compound & space group & case & functional & remark & result \\
\hline
In$_2$CuAgS$_4$ & No. 121 & (1 0 0)-oriented surface, d$_{slab}$ = 8.5 Å & PBEsol & - & surface energy 0.96 J/m2 \\
ordered Cd$_{0.75}$Hg$_{0.25}$Te & No. 121 & bismuth replacing tellurium, substituted fraction x = 1/16 & optPBE-vdW & doubtful: it includes the strain energy of another functional's geometry & substitution energy 1.51 eV \\
Mg2HfO4 & C2/m & (100) surface, 21.1 Å film & HSE06 & - & mean distance to the nearest neighbour 1.964 Å; distance between the film's outermost nuclei 19.14 Å; shortest distance between two atoms 1.899 Å \\
ordered In$_{0.25}$Ga$_{0.75}$N & No. 121 & (1 0 0)-oriented surface, d$_{slab}$ = 9.3 Å & HSE06 & - & electron affinity 3.24 eV \\
GaYO$_3$ & No. 15 & chlorine replacing oxygen (site 1 of 3), substituted fraction x = 1/24 & PBEsol & - & net spin moment of the cell 1 μB; largest spin moment on one atom 0.068 μB \\
La2Zn4SnGe3 & P-4m2 & neutral Ge vacancy (5-fold site), 30-atom cell & MS0 & - & density of states within about 0.4 eV of the Fermi level 0.298 states/eV per atom \\
Au$_2$RhSc$_3$ & No. 123 & neutral rhodium vacancy, 24-site supercell, all Δμ = 0 relative to the elemental phases & HSE06 & doubtful: it includes the strain energy of another functional's geometry & formation energy 3.01 eV \\
TeSeF & P-1 & sheet, 1 layer & HSE06+D3(BJ) & - & cleavage energy 0.48 J/m2 \\
CaRuCuSi2 & I-4m2 & (100) surface, 8.0 Å film & HSE03 & doubtful: it includes the strain energy of another functional's geometry & surface energy 1.45 J/m2 \\
ordered Mg$_{0.4}$Cd$_{0.2}$Zn$_{0.4}$Se & No. 44 & - & HSE06 & - & volume 25.5 Å³/atom \\
HfSe3 & P21/m & Lu substituting for Hf, 1 in 8 & vdW-DF-cx & doubtful: it includes the strain energy of another functional's geometry & substitution energy 0.04 eV \\
YLa$_5$O$_9$ & No. 157 & calcium replacing lanthanum (7-fold site), substituted fraction x = 1/10 & r2SCAN & - & lattice constant a 6.728 Å; lattice constant c 6.039 Å; mean distance from the doped site to its 7 nearest neighbours 2.546 Å; change in volume per atom -0.776 % \\
Pt$_3$La$_2$As & No. 69 & bismuth replacing arsenic, substituted fraction x = 1/6 & HSE06 & - & density of states within about 0.4 eV of the Fermi level 0.353 states/eV per atom \\
Au3Ag2In2 & P-1 & (001) surface, 13.2 Å film & WC & - & work function 3.94 eV \\
RhPtLaGe$_2$ & No. 129 & (1 0 0)-oriented surface, d$_{slab}$ = 8.5 Å & HSE06 & - & theoretical band gap 0.00 eV \\
Ti2Ta4Nb & P-1 & (010) surface, 18.3 Å film & HSE12s & - & theoretical band gap 0.00 eV \\
La$_8$Ge$_3$AsTe$_4$ & No. 166 & selenium replacing tellurium (site 2 of 2), substituted fraction x = 1/8 & SOGGA & doubtful: it includes the strain energy of another functional's geometry & substitution energy -0.59 eV \\
chalcopyrite zinc tin nitride & - & (1 1 0)-oriented surface, d$_{slab}$ = 5.0 Å & AM05 & - & electron affinity 4.42 eV \\
ordered Sn$_{0.5}$GeSi$_{1.5}$N$_4$ & No. 9 & - & r2SCAN & - & volume 12.0 Å³/atom \\
TiNiSi2 & P4/nmm & (101) surface, 9.8 Å film & r2SCAN & - & mean distance to the nearest neighbour 2.391 Å; distance between the film's outermost nuclei 9.469 Å; shortest distance between two atoms 2.149 Å \\
Rh$_3$Mn$_2$Li & No. 123 & - & r2SCAN & - & net magnetic moment 1.29 μB/atom \\
Zn$_3$Cd$_3$S$_4$Se$_2$ & No. 5 & - & PET-OMAD-S (machine-learned potential) & without LO-TO splitting & highest zone-center phonon frequency 302 cm-1 \\
hexagonal perovskite barium nickelate & - & (11$\bar{2}$0)-oriented surface, d$_{slab}$ = 11.2 Å & optB88-vdW & doubtful: it includes the strain energy of another functional's geometry & surface energy 1.24 J/m2 \\
SiSe2 & P-4m2 & sheet, 1 layer & HSE06+D3 & - & cleavage energy 0.18 J/m2 \\